Calculated properties

According to Eliashberg theory (on r2SCAN's linear response, with PBEsol's spin-orbit correction), HfNb4N (I4/mmm) (spin-orbit: if heavy) has a superconducting critical temperature Tc from the isotropic Eliashberg equations of 4.7 K, a r2SCAN superconducting critical temperature from the anisotropic Eliashberg equations with any spin–orbit coupling (SOC) correction applied of 4.9 K, an electron-phonon interaction constant λ of 0.71, a logarithmic average phonon frequency ω_log in r2SCAN, including any spin-orbit correction of 16.2 meV, a Sommerfeld coefficient γ (r2SCAN, SOC-corrected where applicable) of 18.73 mJ/(mol K²) and a clean-limit λL (r2SCAN, SOC-corrected where applicable) of 49 nm. According to isotropic Eliashberg theory in r2SCAN, hexagonal Ru2B (P6_3/mmc) (spin-orbit: if heavy) has a superconducting critical temperature Tc from the isotropic Eliashberg equations of 0.0 K. According to Eliashberg theory (on r2SCAN's linear response, with PBEsol's spin-orbit correction), rhombohedral Sn6GeAs7 (R-3) (spin-orbit: if heavy) has a superconducting critical temperature Tc from the isotropic Eliashberg equations of 3.7 K, a r2SCAN superconducting critical temperature from the anisotropic Eliashberg equations with any spin–orbit coupling (SOC) correction applied of 3.7 K, an electron-phonon interaction constant λ of 0.74, a logarithmic average phonon frequency ω_log in r2SCAN, including any spin-orbit correction of 11.1 meV, a Sommerfeld coefficient γ (r2SCAN, SOC-corrected where applicable) of 17.56 mJ/(mol K²) and a clean-limit λL (r2SCAN, SOC-corrected where applicable) of 34 nm. At the isotropic Eliashberg theory in r2SCAN level, Ti6O (P-31c) shows a superconducting critical temperature Tc from the isotropic Eliashberg equations of 0.9 K. At the isotropic Eliashberg theory in r2SCAN level, rhombohedral Sc8ZrN6 (R-3) shows a superconducting critical temperature Tc from the isotropic Eliashberg equations of 0.0 K. At the isotropic Eliashberg theory in PBEsol level, Ti2Nb3B2 (Pmmn) shows a superconducting critical temperature Tc from the isotropic Eliashberg equations of 6.4 K. According to isotropic Eliashberg theory in r2SCAN, tetragonal CaBe2Zn9 (I4_1/amd) has a superconducting critical temperature Tc from the isotropic Eliashberg equations of 0.0 K. According to isotropic Eliashberg theory in r2SCAN, monoclinic Pd2BeSi (P2_1) (spin-orbit: if heavy) has a superconducting critical temperature Tc from the isotropic Eliashberg equations of 0.0 K. At the isotropic Eliashberg theory in r2SCAN level, Nb2B2C (R-3m) (spin-orbit: if heavy) shows a superconducting critical temperature Tc from the isotropic Eliashberg equations of 11.5 K. According to isotropic Eliashberg theory in r2SCAN, orthorhombic LiCoB4 (Cmmm) (spin-orbit: if heavy) has a superconducting critical temperature Tc from the isotropic Eliashberg equations of 1.3 K. According to isotropic Eliashberg theory in r2SCAN, rhombohedral TiNbC2 (R-3m) has a superconducting critical temperature Tc from the isotropic Eliashberg equations of 5.0 K. At the isotropic Eliashberg theory in r2SCAN level, tetragonal Ti2Mo2N3 (I4/mmm) (spin-orbit: if heavy) shows a superconducting critical temperature Tc from the isotropic Eliashberg equations of 6.0 K. At the isotropic Eliashberg theory in r2SCAN level, tetragonal Y3InN3 (P4/mmm) (spin-orbit: if heavy) shows a superconducting critical temperature Tc from the isotropic Eliashberg equations of 3.1 K. According to isotropic Eliashberg theory in r2SCAN, alpha-Zr5Si4 has a superconducting critical temperature Tc from the isotropic Eliashberg equations of 0.2 K. At the isotropic Eliashberg theory in r2SCAN level, orthorhombic Ti3MoC3 (Cmcm) shows a superconducting critical temperature Tc from the isotropic Eliashberg equations of 0.2 K. At the isotropic Eliashberg theory in r2SCAN level, trigonal SrCa3Al3Si5 (P3m1) shows a superconducting critical temperature Tc from the isotropic Eliashberg equations of 7.2 K.